Computed values

DFT (LDA) gives Y replacing Pd in PdSe2 (Pa-3, #205) (1-in-8 replacement) a density of states within about 0.4 eV of the Fermi energy of 0.568 states/eV per atom.
HISS predicts that Au2Ag7Sn3 (Amm2, #38) (remark: doubtful) has a density of states within about 0.4 eV of the Fermi energy of 0.258 states/eV per atom.
DFT-r2SCAN predicts that WCo4Al (P-3m1, #164) has a density of states within about 0.4 eV of the Fermi energy of 0.940 states/eV per atom, a spin polarization near the Fermi level of -40.49 % and a largest single-site spin moment (m_max) of 1.856 Bohr magnetons.
DFT-PBEsol predicts that TaTi2Mo5 (Fmmm) has a density of states within about 0.4 eV of the Fermi energy of 0.928 states/eV per atom.
r²SCAN+rVV10 gives WCrB (Pnma, #62) a density of states within about 0.4 eV of the Fermi energy of 0.609 states/eV per atom.
DFT-HSE06 gives Pd replacing Rh in BaRhB (P4/nmm, #129) (1-in-8 replacement) a density of states within about 0.4 eV of the Fermi energy of 0.465 states/eV per atom.
SOGGA gives Hf replacing Zr (site 1 of 3) in Zr10Si7 (P-31m, #162) (1-in-30 replacement) a density of states within about 0.4 eV of the Fermi energy of 0.621 states/eV per atom.
DFT-PBEsol predicts that a neutral Hf-on-In antisite in Hf6PdIn2 (P-62m, #189) (27 atoms/cell) has a density of states within about 0.4 eV of the Fermi energy of 0.918 states/eV per atom.
r²SCAN+rVV10 predicts that Pt7Cu (Fm-3m, #225) has a density of states within about 0.4 eV of the Fermi energy of 1.119 states/eV per atom.
DFT-r2SCAN predicts that HfTa3C2 (P-3m1) has a density of states within about 0.4 eV of the Fermi energy of 0.464 states/eV per atom.
vdW-DF3-opt2 gives In replacing Au (4-fold site) in Sr2Au3Al4Sb (P-4m2, #115) (1-in-12 replacement) a density of states within about 0.4 eV of the Fermi energy of 0.402 states/eV per atom.
optB88-vdW predicts that a neutral Ba vacancy in BaSnZnSb2 (Cc, #9) (30 atoms/cell) (remark: doubtful) has a density of states within about 0.4 eV of the Fermi energy of 0.240 states/eV per atom.
HSEsol gives Nb replacing Zr in HfZr2TiSi8 (Amm2, #38) (1-in-8 replacement) a density of states within about 0.4 eV of the Fermi energy of 0.227 states/eV per atom.
DFT-r2SCAN predicts that Ge replacing In (next to 12 Cu, 3 In and 1 Mg) in MgCu8In3 (P3m1, #156) (1-in-9 replacement) has a density of states within about 0.4 eV of the Fermi energy of 0.233 states/eV per atom.
DFT-PBEsol gives a neutral Sc vacancy (next to 4 Au, 4 Rh and 6 Sc) in Sc3RhAu2 (P4/mmm, #123) (24 atoms/cell) a density of states within about 0.4 eV of the Fermi energy of 0.761 states/eV per atom.
HSE06+D3(BJ) predicts that a neutral P-on-Se antisite (6-fold site) in Zr5P2Se4 (C2/m, #12) (33 atoms/cell) has a density of states within about 0.4 eV of the Fermi energy of 0.285 states/eV per atom.
r²SCAN+rVV10 predicts that Co replacing Sc in rock-salt ScSe (Fm-3m, #225) (1-in-16 replacement) has a density of states within about 0.4 eV of the Fermi energy of 0.532 states/eV per atom.
DFT-r2SCAN predicts that Sn replacing Si in Fe2Si (P-3m1, #164) (1-in-12 replacement) (remark: doubtful) has a density of states within about 0.4 eV of the Fermi energy of 0.450 states/eV per atom, a spin polarization near the Fermi level of 23.81 %, a total spin magnetic moment of the cell of 24.48 Bohr magnetons and a largest single-site spin moment (m_max) of 2.799 Bohr magnetons.
DFT-r2SCAN predicts that a neutral As vacancy (site 1 of 2) in TaNb5As2P4 (Cm, #8) (36 atoms/cell) has a density of states within about 0.4 eV of the Fermi energy of 0.328 states/eV per atom.
DFT-HSE06 predicts that ZrTa2Ir2Ga2 (R-3m, #166) has a density of states within about 0.4 eV of the Fermi energy of 0.228 states/eV per atom.
DFT-PBEsol gives orthorhombic CoSe2 (Pnnm) a density of states within about 0.4 eV of the Fermi energy of 0.720 states/eV per atom.
DFT-HSE06 predicts that YNi4SnAl2 (C2/m, #12) has a density of states within about 0.4 eV of the Fermi energy of 0.469 states/eV per atom.
DFT-PBEsol gives a neutral H interstitial in Au14ZnIn (P4/mmm) (32-atom cell) a density of states within about 0.4 eV of the Fermi energy of 0.300 states/eV per atom.
HISS predicts that Ge replacing Ni (6-fold site) in GdNi7O12 (Im-3, #204) (1-in-14 replacement) (remark: doubtful: the cell isn't fully relaxed) has a density of states within about 0.4 eV of the Fermi energy of 0.075 states/eV per atom, a spin polarization near the Fermi level of 100 %, a total spin magnetic moment of the cell of 28 Bohr magnetons and a largest single-site spin moment (m_max) of 6.971 Bohr magnetons.